B2NSb (P-6m2, hexagonal) | LDA | mean atomic volume: 14.9 Å³ per atom
ordered CdSe0.75Te0.25 (P3m1, trigonal) | PET-OMat-S+D3(BJ) (machine-learned potential) | mean atomic volume: 30.2 Å³ per atom
Co2ZrSi2 (I4/mmm, tetragonal), (001) plane strained biaxially by -1% | SevenNet-l3i5 (machine-learned potential) | mean atomic volume: 13.4 Å³ per atom
CdHgS2 (R3m), -1.2% biaxial strain in the (0001) plane | r²SCAN | mean atomic volume: 25.5 Å³ per atom